m-hafnium(IV) oxide, Na_Hf, charge -2, spin 1/2, about C1 symmetry, nucleus: Hf with 7 O at 2.04 to 2.26 Å, 4.01 Å from the atom with the most spin | PBEsol on HSE06 geometries (remark: this charge is never the stable one; the isotropic part lacks core polarization) | isotropic component of the ¹⁷⁷Hf hyperfine tensor 7.09 MHz | ¹⁷⁷Hf anisotropic hyperfine parameter b (A∥ = a + 2b) 3.99 MHz